Simulation summary

## alpha-cristobalite SiO2 (101) surface carrying 4.9 × 10¹⁴ single silanols/cm², band of the O-H stretch of hydrogen-bonded OH bonded to Si (one mode per cell) at the reacting site before the step O-HfCl3* + NH3 → O-HfCl2(NH2)* + HCl (earlier: HfCl4 binds at O-H and loses Cl as HCl), supercell cross-section 1.6 nm²
DFT-PBEsol results
remark: not checked against measurements; rough, from few k-points
infrared intensity (per cell, summed over both in-plane directions): 770 km/mol